Computed values

We ran HISS on a sheet of InGeS3 and found that its calculated largest gap near EF is 3.047 eV and its calculated energy of the lowest unoccupied state relative to the highest occupied state is 3.047 eV.

When a (001) film of TiGe (about 9 Å thick, with Si for the outermost Ti) is calculated with MS1, the near-Fermi-level density of states (DOS, window half-width ≈ 0.2 eV) is 0.509 states/eV per atom.

We ran DFT (r2SCAN) on an I_Te center in Nb₃Te (Pm3̄n) (1 out of 8) and found that its ΔE_sub is 2.19 eV.

When La₅Ta₂O₁₂ (C2/m) is calculated with hybrid DFT (HSE06), the near-Fermi-level density of states (DOS, window half-width ≈ 0.4 eV) is 0.064 states/eV per atom.

We ran r2SCAN+rVV10 on a (112̄0) slab of Pt₂NiAg (R3̄m) (8.2 Å thick film) and found that its near-Fermi-level density of states (DOS, window half-width ≈ 0.2 eV) is 0.678 states/eV per atom, its spin polarization near EF is -53.38 % and its largest on-site spin moment is 1.216 μB.

We ran r2SCAN+D3(BJ) on TiHfPt2Se8 (P2/m) and found that its cell volume per atom is 22.9 Å³ per atom.

When HfTa₂C₂ (Immm) is calculated with PET-OMAD-S (machine-learned potential), the bulk modulus B is 218 GPa.

When a Zn_Cu (q = 0) center (5-fold site) in La₃Cu₄Zn₇ (C2/m) (vs. pure elements, 28 atoms/cell) is calculated with DFT (r2SCAN), the E_f is -0.24 eV.

When ZnBi₂O₄ (C2/m) is calculated with hybrid DFT (HSE06), the calculated largest gap near EF is 2.998 eV and the calculated energy of the lowest unoccupied state relative to the highest occupied state is 2.998 eV.

We ran r2SCAN+D3(BJ) on BiSbAs₂ (R3m) and found that its a-axis length is 4.013 angstrom and its lattice constant c is 24.16 angstrom.

We ran DFT (r2SCAN) on a Cᵢ (q = 0) center in Pd₃AgZn (C2/m) (vs. pure elements, 30 atoms/cell) and found that its E_f is 1.88 eV.

When a neutral Ni vacancy (next to 4 Ge and 8 Ni) in TiNi6Ge (P4/mmm) (32-atom cell) is calculated with DFT (LDA), the near-Fermi-level density of states (DOS, window half-width ≈ 0.4 eV) is 0.571 states/eV per atom.

When Rb₂AsSnH (P2₁/m) is calculated with PET-OMat-S (machine-learned potential), the Voigt–Reuss–Hill shear modulus is 7.58 GPa, the aggregate Young's modulus Y (VRH) is 19.72 GPa, the ω_max(Γ) of the simulation cell is 1316 cm⁻¹, the Poisson's ratio (Hill) is 0.301, the longitudinal wave speed cL in a polycrystal is 2.683 km/s and the polycrystalline shear wave velocity is 1.433 km/s.

We ran DFT (r2SCAN) on a v_Pt (q = 0) center in Sc₄PtAu₃ (Pmmm) (simulation box of 32 atoms) and found that its near-Fermi-level density of states (DOS, window half-width ≈ 0.4 eV) is 0.676 states/eV per atom.

When a (101̄0) slab of NiWP₂ (P6₃/mmc) (14.4 Å thick film) is calculated with DFT (LDA) (remark: doubtful: it includes the strain energy of another functional's geometry), the surface energy is 2.23 J/m2.

When a Rh_Ir center in LaIr₂B₂N (I4/mmm) (1 out of 10) is calculated with DFT (LDA), the near-Fermi-level density of states (DOS, window half-width ≈ 0.4 eV) is 0.193 states/eV per atom.

When a (001) slab of FeNi₂ (Cmcm) (7.0 Å thick film) is calculated with hybrid DFT (HSE06), the calculated band gap is 0.00 eV.

When a neutral Si-on-Ge antisite (next to 1 Si and 3 Sn) in SnGe4Si9 (R3m) (42-atom cell) is calculated with DFT (r2SCAN), the near-Fermi-level density of states (DOS, window half-width ≈ 0.4 eV) is 0.058 states/eV per atom.

When Ca4Fe4P4C3N (I4mm) is calculated with PBEsol+DMFT, the max. long-lived d moment (PM state) is 0.797 μB, the maximum instantaneous local moment of a d shell is 1.857 μB and the quasiparticle mass enhancement is 1.936.

When Hf₃ZrNi₄Ga₂Sb₂ (C2) is calculated with DFT-PBEsol, the enthalpy of formation is -0.71 eV per atom.

We ran EAM (force field) on Ti₄NiAl₇ (Immm) and found that its bulk modulus B is 68 GPa.

When a v_O (q = 0) center in La₃YO₆ (P6̄m2) (simulation box of 30 atoms) is calculated with r2SCAN+D3(BJ) (remark: doubtful: the moment doesn't fit the electron count, so bands are partly filled on this k-mesh), the cell spin magnetic moment is 0.926 μB and the largest on-site spin moment is 0.045 μB.

When a Br_I (q = 0) center in Cu₂HgBr₃I (P1) (simulation box of 35 atoms) is calculated with rev-vdW-DF2, the calculated largest gap near EF is 0.206 eV and the calculated energy of the lowest unoccupied state relative to the highest occupied state is 0.206 eV.

When a (100) slab of SrAuIn (Pnma) (11.5 Å thick film) is calculated with HSE12s, the calculated band gap is 0.00 eV.

When N substituting for O (next to 1 As and 3 H) in NaH4AsO5 (P21/m) (10% N) is calculated with DFT (LDA), the cell spin magnetic moment is 1 μB and the largest on-site spin moment is 0.273 μB.

When TaAu₅ (P6̄2m) is calculated with hybrid DFT (HSE06), the calculated band gap is 0.00 eV.

When YBiSe (P4/nmm) is calculated with DFT (r2SCAN) (remark: doubtful), the near-Fermi-level density of states (DOS, window half-width ≈ 0.2 eV) is 0.018 states/eV per atom.

When a (010) slab of LaCoN₃ (C2/m) (4.0 Å thick film) is calculated with DFT (r2SCAN), the average nearest-neighbor distance ⟨dNN⟩ is 1.627 angstrom, the geometric slab thickness excluding atomic radii is 2.608 angstrom and the minimum atomic pair distance r_min is 1.182 angstrom.

We ran DFT-PBEsol on SrCa₂Au₃ (P4/mmm) and found that its cell volume per atom is 23.9 Å³ per atom.

We ran r2SCAN+rVV10 on Ca₂LaN₂ (C2/m) and found that its near-Fermi-level density of states (DOS, window half-width ≈ 0.4 eV) is 0.174 states/eV per atom.

When a (001) slab of VCr₂Pt₈ (Immm) (5.8 Å thick film) is calculated with r2SCAN+rVV10, the near-Fermi-level density of states (DOS, window half-width ≈ 0.2 eV) is 0.741 states/eV per atom, the spin polarization near EF is 48.47 % and the largest on-site spin moment is 3.391 μB.

We ran r2SCAN+SOC on a Mo_Sc center in ScZrN₂ (P4/mmm) (1 out of 8) and found that its near-Fermi-level density of states (DOS, window half-width ≈ 0.4 eV) is 0.261 states/eV per atom.